Calculated properties

[HSE06 ΔSCF on r2SCAN+rVV10 geometries] α-cristobalite SiO2(101) with 4.9 single silanols per nm², surface O atom (bonded to Si, and to Mo of the adsorbate; 0.2 Å below the adsorbate-free surface's top heavy atom) beside the adsorbed product of the step O-MoCl4* + H2O → O-MoCl3(OH)* + HCl (earlier: MoCl5 binds at O-H and loses Cl as HCl), coverage 0.61 per nm² (remark: its lab check passed, but had no case like this; the product may have lower forms): O 1s XPS peak position on a binding-energy scale zeroed at the adsorbate-free surface's vacuum level and calibrated with one measured line = 538.36 eV, oxygen 1s core-electron binding energy shift (ΔCEBE) from the same level in the substrate = 0.41 eV
[PBEsol ΔSCF on r2SCAN+rVV10 geometries] amorphous HfO2 with 6.7 OH groups/nm², surface O atom (bonded to Hf, and to Mo of the adsorbate; level with the adsorbate-free surface's top heavy atom) beside the adsorbed product of the step O-H* + MoO2Cl2 → O-MoO2Cl* + HCl, θ = 0.84 nm⁻² (remark: its lab check passed, but had no case like this; one small patch, and a learned potential made the glass; the product may have lower forms): O 1s XPS peak position on a binding-energy scale zeroed at the adsorbate-free surface's vacuum level and calibrated with one measured line = 535.62 eV, oxygen 1s core-electron binding energy shift (ΔCEBE) from the same level in the substrate = 1.11 eV